## marcasite-type cobalt diselenide
r2SCAN results
Co 3d projected DOS at the Fermi level (states/eV per Co atom): 0.36
Se 4p projected DOS at the Fermi level (states/eV per Se atom): 0.22

## SrAgScSe3 in P21/m
r2SCAN results
electric field gradient Vzz at Ag: 3.60 ×10²¹ V/m²
ηQ(Ag): 0.10
electric field gradient Vzz at Sr: 1.82 ×10²¹ V/m²
ηQ(Sr): 0.59
absolute value of eQV_zz/h at the strontium nucleus: 13.4 MHz
highest pure quadrupole resonance frequency of strontium: 2.17 MHz

## CaSrTl2Br6 in R3, #146
r²SCAN+rVV10 results
⟨V_Bader⟩(Tl): 35.3 Å^3
⟨V_Bader⟩(Sr): 19.3 Å^3
⟨V_Bader⟩(Ca): 13.7 Å^3
⟨V_Bader⟩(Br): 42.4 Å^3

## CuLaP in P-6m2, #187
r2SCAN results
DOS at EF: 0.66 per eV per atom